CoBe2Al [I4/mmm, tetragonal] by r2SCAN meta-GGA → ΔE_f -0.2 eV per atom
Na2SnSe3 [Cmc21] by r²SCAN+rVV10 → mean atomic volume 30 A^3/atom
KLuF4 [Cmcm] by r²SCAN+rVV10 → net spin moment 0.0 Bohr magnetons per atom
SrGeF4 [P4/nmm, tetragonal] by r2SCAN meta-GGA → ε_∞ 2.82, frequency of the softest optical mode at the Brillouin-zone center -179 cm⁻¹, frequency of the highest optical mode at the Γ point (LO–TO splitting included) 534 cm⁻¹
Cs3Pt2Ge2Br [Cmcm] by r²SCAN+rVV10 → net spin moment 0.0 Bohr magnetons per atom
lead metavanadate (PbV2O6) [P-3, trigonal] by r2SCAN meta-GGA → pressure coefficient of the mean refractive index 20.73 10⁻³ per GPa, maximum stress-optic coefficient 22.39 per TPa, highest AO figure of merit for longitudinal acoustic waves 48.1 10⁻¹⁵ s³/kg, highest value of the Brillouin figure n⁷p²/(ρv) 2424.6 10⁻⁹ m² s/kg
Ca2CdP2 [Cmc21, orthorhombic] by r2SCAN meta-GGA → electron effective mass in the lightest direction 0.20 m_e, m*_e along the heaviest axis 1.37 m_e, electron density-of-states effective mass 0.76 m_e, energy separation to the next conduction band at the CBM 1.03 eV, smallest splitting between the lowest and next conduction bands near the conduction band minimum 0.00 eV, magnitude of the exchange splitting of the conduction band edge 0.00 eV
K3CuO [Pm-3m, cubic] by r2SCAN meta-GGA → volumetric mass density 2.24 g/cc, ΔE vs. competing phases 255 meV atom⁻¹, cohesion energy 2.32 eV per atom
SbTeI [F-43m] by r²SCAN+rVV10 → volumetric mass density 5.52 g/cc, ΔE vs. competing phases 13 meV atom⁻¹, cohesion energy 2.50 eV per atom [expt.: SbTeI (orthorhombic): density = 5.96 g/cm³ (X-ray density)]
Y2SiBr2 [P-3m1, trigonal] by r²SCAN+rVV10 → ΔE_f -1.6 eV per atom
Re2Ga3Ge3 [Cmmm] by r2SCAN meta-GGA → mean atomic volume 18 A^3/atom
ThBeSi [P63/mmc, hexagonal] by DFT (PBEsol) → electrical resistivity at 300 K 11 μΩ cm